Calculated properties

DFT (r2SCAN) predicts that Pd6ZnSb in P4/mmm has an absorption of a small sphere in water (400 to 700 nm) of 13 μm²/μm³ and an absorption of a small sphere in water (700 to 1350 nm) of 3.4 μm²/μm³.